fluorite-type SiO2 / MACE-MPA-0 (machine-learned potential) / energy difference ΔE with respect to the P6222 phase 1147 meV/atom
tungsten silicide (WSi2) (P6/mmm) / TPSS (remark: doubtful: it includes the strain energy of another functional's geometry) / energy difference ΔE with respect to the P6222 phase 606.8 meV/atom